{"formula": "Y2SeOF2", "sg": "P4mm", "xc": "SevenNet-0 (machine-learned potential)", "remark": "doubtful: the cell and its end members may not have kept one structure", "energy of mixing ΔE_mix (reference states: YOF and YSeF, both in space group P4/nmm) [meV per atom]": 213.5}